Simulation summary

Formula	Space group	System	Method	Remark	Result
InGaZnO₄	P2/m	S diffusing interstitially, with its cations ordered, path: the lowest for long-range travel along one line, charge +2	DFT (r2SCAN)	a rival form or path lies close; not checked against measurements	migration energy E_m at ΔV/V_0 = -1.5% (hydrostatic) 1.398 eV; migration energy E_m at ΔV/V_0 = +1.5% (hydrostatic) 1.307 eV; diffusion barrier at -2% equibiaxial strain in the (001) plane 1.141 eV; diffusion barrier at +2% equibiaxial strain in the (001) plane 1.524 eV; migration barrier E_m, uniaxially stressed along [100] to -1% strain 1.320 eV; migration barrier E_m, uniaxially stressed along [100] to +1% strain 1.402 eV
AlAs	-	O diffusing interstitially, path: the lowest for long-range travel, charge -2	DFT (r2SCAN)	a rival form or path lies close; not checked against measurements	migration energy E_m at ΔV/V_0 = -1.5% (hydrostatic) 2.453 eV; migration energy E_m at ΔV/V_0 = +1.5% (hydrostatic) 2.511 eV; migration energy at -2% biaxial strain in the (001) plane for the most favorable orientation 2.369 eV; migration energy at +2% biaxial strain in the (001) plane for the most favorable orientation 2.481 eV; migration energy at -1% strain under uniaxial stress along [110], most favorable orientation 2.408 eV; migration energy at +1% strain under uniaxial stress along [110], most favorable orientation 2.417 eV